Calculated properties

Pt5PdGe2Si (space group Pm)
functional: DFT-PBEsol
mean density of states in a window of roughly ±0.2 eV centred on E$_F$: 0.232 states/eV per atom

Cu$_6$InBi (space group Pmm2)
functional: PBEsol+D3
mean density of states in a window of roughly ±0.2 eV centred on E$_F$: 0.299 states/eV per atom

CoNiSi4 (space group P4/mmm), +2% biaxial strain in the (001) plane, other dimensions held
functional: DFT-PBE
mean density of states in a window of roughly ±0.2 eV centred on E$_F$: 0.197 states/eV per atom

VTiSi2 (space group Cmmm), +3% uniaxial strain along [001]
functional: DFT-r2SCAN
mean density of states in a window of roughly ±0.2 eV centred on E$_F$: 0.613 states/eV per atom
avg. Fermi velocity v$_F$: 3.474 10⁵ m/s
applied uniaxial stress (σ > 0 for tension): 4.874 GPa

Hf4CN3 (space group Pm-3m)
functional: PBEsol+SOC
mean density of states in a window of roughly ±0.2 eV centred on E$_F$: 0.266 states/eV per atom

PtCd$_2$Zn (space group P4/mmm)
functional: DFT-PBE
mean density of states in a window of roughly ±0.2 eV centred on E$_F$: 0.340 states/eV per atom
avg. Fermi velocity v$_F$: 9.758 10⁵ m/s

Ge$_2$Si$_3$C$_3$Sn$_2$ (space group P3m1)
functional: rev-vdW-DF2
mean density of states in a window of roughly ±0.2 eV centred on E$_F$: 0.211 states/eV per atom

Ti$_2$VMoN$_2$ (space group Imm2), under uniaxial strain of +2% in the [010] direction, other dimensions fixed
functional: DFT-r2SCAN
mean density of states in a window of roughly ±0.2 eV centred on E$_F$: 0.647 states/eV per atom
strain energy E$_s$: 6.085 meV atom⁻¹
applied uniaxial stress (σ > 0 for tension): 8.069 GPa

CuSn$_3$O$_4$ (space group P4mm)
functional: DFT-PBE
mean density of states in a window of roughly ±0.2 eV centred on E$_F$: 0.213 states/eV per atom

MnFe$_2$Co (space group Cmmm), +4.5% (100) biaxial strain, out-of-plane dimension fixed
functional: DFT-PBEsol
mean density of states in a window of roughly ±0.2 eV centred on E$_F$: 1.142 states/eV per atom
avg. Fermi velocity v$_F$: 2.434 10⁵ m/s
spin polarization around the Fermi energy: 18.24 %
highest spin magnetic moment among all atomic sites: 2.514 μB
mean in-plane stress (negative in compression): 18.00 GPa

WMo$_3$N$_4$ (space group P$\bar{6}$m2), biaxially strained by +3% in the (0001) plane
functional: DFT-PBE
mean density of states in a window of roughly ±0.2 eV centred on E$_F$: 0.417 states/eV per atom
strain energy E$_s$: 37.03 meV atom⁻¹
mean in-plane stress (negative in compression): 18.44 GPa

Pt$_2$Si$_3$ (space group P$\bar{3}$m1)
functional: LDA (VWN)
mean density of states in a window of roughly ±0.2 eV centred on E$_F$: 0.433 states/eV per atom

LuYTi2O6 (space group P4/mmm)
functional: DFT-PBE
mean density of states in a window of roughly ±0.2 eV centred on E$_F$: 0.382 states/eV per atom

rock-salt YSe
functional: DFT-PBE
mean density of states in a window of roughly ±0.2 eV centred on E$_F$: 0.522 states/eV per atom
avg. Fermi velocity v$_F$: 8.096 10⁵ m/s
G$_{VRH}$: 30.25 GPa
VRH-averaged elastic modulus E: 80.45 GPa
elastic tensor component C$_{11}$: 191.1 GPa
elastic tensor component C$_{12}$: 22.67 GPa

CoGe2 (space group I4/mmm)
functional: DFT-PBEsol
mean density of states in a window of roughly ±0.2 eV centred on E$_F$: 0.572 states/eV per atom
avg. Fermi velocity v$_F$: 4.972 10⁵ m/s
E − E(Cmce): 346.0 meV atom⁻¹

1T'-TaTe$_2$, +2.4% (001) biaxial strain, out-of-plane dimension fixed
functional: PBE+D3(BJ)
mean density of states in a window of roughly ±0.2 eV centred on E$_F$: 0.405 states/eV per atom
strain energy E$_s$: 10.68 meV atom⁻¹
mean in-plane stress (negative in compression): 2.591 GPa

ZrPtSe$_4$ (space group P$\bar{3}$m1), biaxially strained by +0.8% in the (0001) plane
functional: GFN1-xTB (tight binding)
remark: doubtful: it relaxed to a cell whose proportions differ from the given one's by over 8%
mean density of states in a window of roughly ±0.2 eV centred on E$_F$: 0.385 states/eV per atom
strain energy E$_s$: 1.032 meV atom⁻¹
mean in-plane stress (negative in compression): 0.851 GPa

ThGa2 (space group P6/mmm), +1.5% biaxial strain in the (0001) plane
functional: DFT-PBEsol
mean density of states in a window of roughly ±0.2 eV centred on E$_F$: 0.222 states/eV per atom
strain energy E$_s$: 5.238 meV atom⁻¹
mean in-plane stress (negative in compression): 2.614 GPa

VTiCN (space group P4/mmm), [001]–[110] shear strain: +1.2%
functional: DFT (LDA)
mean density of states in a window of roughly ±0.2 eV centred on E$_F$: 0.512 states/eV per atom
avg. Fermi velocity v$_F$: 5.029 10⁵ m/s
strain energy E$_s$: 0.834 meV atom⁻¹
τ$_{shear}$: 2.522 GPa

ReMoS2Se2 (space group R3m)
functional: DFT (LDA)
mean density of states in a window of roughly ±0.2 eV centred on E$_F$: 0.508 states/eV per atom

rock-salt HfC
functional: WC+SOC
mean density of states in a window of roughly ±0.2 eV centred on E$_F$: 0.136 states/eV per atom

Pd$_3$In$_5$Al (space group P3m1)
functional: WC
mean density of states in a window of roughly ±0.2 eV centred on E$_F$: 0.362 states/eV per atom

PtHg2 (space group Fm-3m)
functional: DFT-r2SCAN
mean density of states in a window of roughly ±0.2 eV centred on E$_F$: 0.318 states/eV per atom
avg. Fermi velocity v$_F$: 11.20 10⁵ m/s

TiNbCu$_4$Al$_2$ (space group P4/mmm)
functional: AM05
mean density of states in a window of roughly ±0.2 eV centred on E$_F$: 0.493 states/eV per atom

Th$_3$Si$_2$ (space group P4/mbm), biaxially strained by +1% in the (100) plane
functional: DFT-PBEsol
mean density of states in a window of roughly ±0.2 eV centred on E$_F$: 0.837 states/eV per atom
strain energy E$_s$: 2.936 meV atom⁻¹
mean in-plane stress (negative in compression): 1.776 GPa

CeHf$_3$Si$_4$ (space group Pm), +1% axial strain in the [100] direction
functional: DFT-r2SCAN
remark: doubtful
mean density of states in a window of roughly ±0.2 eV centred on E$_F$: 0.577 states/eV per atom

MnIrGa$_2$ (space group P4/mmm), -0.5% axial strain in the [100] direction
functional: DFT-PBEsol
mean density of states in a window of roughly ±0.2 eV centred on E$_F$: 0.383 states/eV per atom
avg. Fermi velocity v$_F$: 5.678 10⁵ m/s
spin polarization around the Fermi energy: -12.84 %
highest spin magnetic moment among all atomic sites: 2.390 μB
strain energy E$_s$: 0.224 meV atom⁻¹
applied uniaxial stress (σ > 0 for tension): -1.056 GPa

ZnMn3Te4 (space group P-3m1)
functional: DFT-PBEsol
mean density of states in a window of roughly ±0.2 eV centred on E$_F$: 0.671 states/eV per atom
spin polarization around the Fermi energy: -29.33 %
highest spin magnetic moment among all atomic sites: 3.507 μB

AgSbSe$_2$ (space group P4/mmm), +1.5% axial strain in the [110] direction
functional: DFT-PBEsol
mean density of states in a window of roughly ±0.2 eV centred on E$_F$: 0.275 states/eV per atom
avg. Fermi velocity v$_F$: 4.398 10⁵ m/s
strain energy E$_s$: 1.624 meV atom⁻¹
applied uniaxial stress (σ > 0 for tension): 1.577 GPa

MgAu$_3$ (space group Pm$\bar{3}$m)
functional: DFT (LDA)
mean density of states in a window of roughly ±0.2 eV centred on E$_F$: 0.315 states/eV per atom

ZrAl$_8$ (space group I4/mmm), in the ZrGa$_8$ lattice
functional: DFT-PBE
mean density of states in a window of roughly ±0.2 eV centred on E$_F$: 0.538 states/eV per atom

SiMoO5 (space group Amm2)
functional: DFT (LDA)
mean density of states in a window of roughly ±0.2 eV centred on E$_F$: 0.167 states/eV per atom